Calculated properties

Q: What does r²SCAN+D3(BJ)-ATM give for tetragonal Nb₂Ir₂In (P4/mbm, #127)?
A: The average volume per atom is 17 Å^3/atom.